ordered Ba0.5Ca0.5BiO2I (Amm2) (+3% biaxial strain parallel to (001)) was studied in SevenNet-0 (machine-learned potential), where its atomic volume equals 25.3 A^3/atom.

Within v2-sregTM, Al2PBi (I-42d) (remark: doubtful) is found to have a me* of 0.33 m₀.

Within optB86b-vdW, the cadmium mercury telluride Cd5HgTe6 (P31m) is found to have a directionally averaged hole effective mass (harmonic mean) of 0.104 m₀.

ordered Ba0.5Sr0.5Te (R-3m) was studied in RS-DDH, where its theoretical band gap Eg equals 2.68 eV.